non-crystalline In-Zn oxide of metal composition In:Zn = 5:1, O atom (bonded to 3 In at 2.08 to 2.11 Å), no defects, quench #2 / LAK on r2SCAN geometries (remark: such values missed their lab check; a learned potential made the glass) / oxygen-17 quadrupolar coupling C_Q: 4.10 MHz
In-Ga-Zn oxide (amorphous, 3:1:2 metal atomic ratio), O atom (bonded to 3 In and 1 Zn at 2.09 to 2.29 Å), no defects, quench #2 / r2SCAN with semicore states (remark: such values missed their lab check; a learned potential made the glass) / oxygen-17 quadrupolar coupling C_Q: 4.08 MHz
amorphous form of InGaZnO$_{4}$, O atom (bonded to 3 In and 1 Zn; 3.17 Å from the defect) at an O vacancy holding two H (charge 0; as two H on metals; the missing O was bonded to 2 In and 1 Zn; nearest metals In at 2.0 Å, In at 2.4 Å, Zn at 3.2 Å, Ga at 3.3 Å and Ga at 3.6 Å) / HSE06 on r2SCAN geometries (remark: such values missed their lab check; a learned potential made the glass) / oxygen-17 quadrupolar coupling C_Q: -2.18 MHz
amorphous In-Ga-Zn oxide (In:Ga:Zn = 2:1:1), O atom (bonded to 1 In and 3 Zn; to 1 In and 4 Zn without the defect; 3.73 Å from the defect) at an O vacancy holding one H (charge +1; as H on metal; the missing O was bonded to 2 In and 1 Ga; nearest metals In at 2.1 Å, In at 2.4 Å, Zn at 2.6 Å, Ga at 2.7 Å and Zn at 3.1 Å) / LAK on r2SCAN geometries (remark: such values missed their lab check; a learned potential made the glass) / oxygen-17 quadrupolar coupling C_Q: 1.58 MHz
non-crystalline Ga-Zn oxide of metal composition Ga:Zn = 1:1, O atom (bonded to 3 Ga; 2.93 Å from the defect) at an O vacancy (charge +2; the missing O was bonded to 1 Ga and 3 Zn; nearest metals Ga at 2.1 Å, Zn at 2.2 Å, Zn at 2.2 Å, Zn at 2.2 Å and Ga at 3.0 Å) / HSE06 on r2SCAN geometries (remark: such values missed their lab check; a learned potential made the glass; includes a lasting rearrangement of the glass) / oxygen-17 quadrupolar coupling C_Q: 5.32 MHz
amorphous In-Ga oxide (In:Ga = 1:2), O atom (bonded to 3 Ga; 2.57 Å from the defect) at an O vacancy (charge 0; the missing O was bonded to 4 Ga; nearest metals Ga at 1.8 Å, Ga at 2.1 Å, Ga at 2.3 Å, Ga at 2.3 Å and Ga at 3.2 Å) / DFT-r2SCAN (remark: such values missed their lab check; a learned potential made the glass) / oxygen-17 quadrupolar coupling C_Q: 6.27 MHz / asymmetry parameter of the nuclear quadrupole interaction: 0.02
non-crystalline In-Ga oxide of metal composition In:Ga = 3:1, O atom (bonded to 2 In and 1 Ga; to 3 In and 1 Ga without the defect; 3.71 Å from the defect) at interstitial H (charge -1; as a hydroxyl; nearest metals In at 2.5 Å, In at 2.7 Å, In at 2.7 Å, In at 2.7 Å and In at 2.8 Å) / DFT-r2SCAN (remark: such values missed their lab check; a learned potential made the glass; it may ionize in a larger cell; metals trap two of the electrons, and in HSE06 such forms are almost never as stable as charge +1) / oxygen-17 quadrupolar coupling C_Q: 3.16 MHz / asymmetry parameter of the nuclear quadrupole interaction: 0.33
In-Ga-Zn oxide (amorphous, 2:2:1 metal atomic ratio), O atom (bonded to 3 Ga at 1.84 to 1.99 Å), no defects, quench #5 / r2SCAN with semicore states (remark: such values missed their lab check; a learned potential made the glass) / oxygen-17 quadrupolar coupling C_Q: 5.40 MHz
In-Ga-Zn oxide (amorphous, 1:2:1 metal atomic ratio), O atom (bonded to 2 Ga and 2 Zn at 1.87 to 2.15 Å), no defects, quench #4 / LAK on r2SCAN geometries (remark: such values missed their lab check; a learned potential made the glass) / oxygen-17 quadrupolar coupling C_Q: -3.66 MHz
amorphous In-Ga-Zn oxide (In:Ga:Zn = 3:1:1), O atom (bonded to 1 In, 1 Ga and 1 Zn; to 1 In, 1 Ga and 2 Zn without the defect; 3.98 Å from the defect) at interstitial H (charge -1; as a hydroxyl; nearest metals Zn at 2.3 Å, Zn at 2.4 Å, Ga at 2.5 Å, Ga at 2.6 Å and In at 2.6 Å) / LAK on r2SCAN geometries (remark: such values missed their lab check; a learned potential made the glass; it may ionize in a larger cell; metals trap two of the electrons, and in HSE06 such forms are almost never as stable as charge +1) / oxygen-17 quadrupolar coupling C_Q: 3.48 MHz
amorphous In-Ga oxide (In:Ga = 1:1), O atom (bonded to 2 In and 2 Ga; 3.35 Å from the defect) at interstitial H (charge -1; as a hydroxyl; nearest metals Ga at 2.6 Å, In at 2.6 Å, In at 2.6 Å, In at 2.7 Å and In at 3.2 Å) / HSE06 on r2SCAN geometries (remark: such values missed their lab check; a learned potential made the glass; it may ionize in a larger cell; metals trap two of the electrons, and in HSE06 such forms are almost never as stable as charge +1) / oxygen-17 quadrupolar coupling C_Q: -2.55 MHz
In-Ga-Zn oxide (amorphous, 2:1:3 metal atomic ratio), O atom (neighbours Zn at 1.92 Å (which has 4 O), Zn at 1.94 Å (4 O), Ga at 1.95 Å (5 O), Zn at 2.05 Å (5 O); 2.42 Å from the defect) at interstitial H (charge -1; as H on metal; nearest metals Ga at 1.6 Å, Ga at 2.0 Å, Zn at 2.6 Å, Zn at 3.1 Å and In at 3.3 Å) / LAK on r2SCAN geometries (remark: such values missed their lab check; a learned potential made the glass; usually not the lowest form at this charge; the sign means little, as η is near 1) / oxygen-17 quadrupolar coupling C_Q: -2.54 MHz / asymmetry parameter of the nuclear quadrupole interaction: 0.93
In-Ga-Zn oxide (amorphous, 1:1:2 metal atomic ratio), O atom (bonded to 1 In and 3 Zn; 3.43 Å from the defect) at an O vacancy (charge +2; the missing O was bonded to 2 In and 1 Ga; nearest metals In at 2.2 Å, Ga at 2.5 Å, In at 2.5 Å, Zn at 3.4 Å and In at 3.9 Å) / HSE06 on r2SCAN geometries (remark: such values missed their lab check; a learned potential made the glass; includes a lasting rearrangement of the glass) / oxygen-17 quadrupolar coupling C_Q: -2.99 MHz
non-crystalline Ga-Zn oxide of metal composition Ga:Zn = 2:1, O atom (bonded to 2 Ga and 1 Zn; 3.79 Å from the defect) at interstitial H (charge +1; as a hydroxyl; nearest metals Ga at 2.4 Å, Ga at 2.5 Å, Zn at 2.8 Å, Zn at 2.9 Å and Zn at 3.3 Å) / HSE06 on r2SCAN geometries (remark: such values missed their lab check; a learned potential made the glass; includes a lasting rearrangement of the glass; the sign means little, as η is near 1) / oxygen-17 quadrupolar coupling C_Q: 5.09 MHz
In-Ga-Zn oxide (amorphous, 1:3:2 metal atomic ratio), O atom (bonded to 2 In and 1 Ga; 3.94 Å from the defect) at an O vacancy (charge +2; the missing O was bonded to 1 In and 2 Ga; nearest metals Ga at 2.2 Å, In at 2.6 Å, Ga at 3.0 Å, Zn at 3.4 Å and In at 3.5 Å) / LAK on r2SCAN geometries (remark: such values missed their lab check; a learned potential made the glass; includes a lasting rearrangement of the glass) / oxygen-17 quadrupolar coupling C_Q: 5.20 MHz
non-crystalline Ga-Zn oxide of metal composition Ga:Zn = 5:1, O atom (bonded to 4 Ga; 3.13 Å from the defect) at an O vacancy (charge 0; the missing O was bonded to 3 Ga; nearest metals Ga at 1.5 Å, Ga at 1.9 Å, Ga at 2.5 Å, Ga at 3.1 Å and Ga at 3.5 Å) / LAK on r2SCAN geometries (remark: such values missed their lab check; a learned potential made the glass) / oxygen-17 quadrupolar coupling C_Q: 2.33 MHz
non-crystalline In-Ga oxide of metal composition In:Ga = 2:1, O atom (bonded to 2 In and 1 Ga; 3.73 Å from the defect) at interstitial H (charge -1; as a hydroxyl; nearest metals Ga at 2.4 Å, In at 2.4 Å, Ga at 2.4 Å, In at 2.7 Å and Ga at 2.7 Å) / LAK on r2SCAN geometries (remark: such values missed their lab check; a learned potential made the glass; the structure isn't a minimum in HSE06; metals trap two of the electrons, and in HSE06 such forms are almost never as stable as charge +1) / oxygen-17 quadrupolar coupling C_Q: 5.29 MHz
amorphous In-Ga-Zn oxide (In:Ga:Zn = 5:1:3), O atom (bonded to 2 In, 1 Ga and 1 Zn; 3.69 Å from the defect) at interstitial H (charge +1; as a hydroxyl; nearest metals Zn at 2.4 Å, In at 2.7 Å, Ga at 2.8 Å, In at 2.8 Å and Zn at 3.0 Å) / DFT-r2SCAN (remark: such values missed their lab check; a learned potential made the glass) / oxygen-17 quadrupolar coupling C_Q: -1.21 MHz / asymmetry parameter of the nuclear quadrupole interaction: 0.63
In-Ga-Zn oxide (amorphous, 2:1:2 metal atomic ratio), O atom (bonded to 2 In and 1 Zn at 1.90 to 2.08 Å), no defects, quench #1 / r2SCAN with semicore states (remark: such values missed their lab check; a learned potential made the glass) / oxygen-17 quadrupolar coupling C_Q: 5.76 MHz
non-crystalline In-Zn oxide of metal composition In:Zn = 1:3, O atom (bonded to 1 In and 3 Zn; 3.27 Å from the defect) at an O vacancy holding two H (charge +2; as one H on metal and a hydroxyl; the missing O was bonded to 1 In and 3 Zn; nearest metals Zn at 1.9 Å, Zn at 1.9 Å, In at 2.4 Å, Zn at 2.5 Å and Zn at 3.0 Å) / LAK on r2SCAN geometries (remark: such values missed their lab check; a learned potential made the glass) / oxygen-17 quadrupolar coupling C_Q: 3.62 MHz
amorphous In-Zn oxide (In:Zn = 1:1), O atom (bonded to 1 In and 3 Zn; 3.35 Å from the defect) at interstitial H (charge +1; as a hydroxyl; nearest metals Zn at 2.3 Å, Zn at 2.5 Å, In at 2.7 Å, Zn at 2.7 Å and In at 2.9 Å) / LAK on r2SCAN geometries (remark: such values missed their lab check; a learned potential made the glass; includes a lasting rearrangement of the glass) / oxygen-17 quadrupolar coupling C_Q: -1.73 MHz